First-principles data

formula, symmetry, method, remark, energy of mixing from ScSb3Se2Te4 and ScBi3Se2Te4 in the Pm structure [meV/atom]
ScBiSb₂Se₂Te₄, "Pm, No. 6", optB88-vdW, doubtful: it includes the strain energy of another functional's geometry, -1.644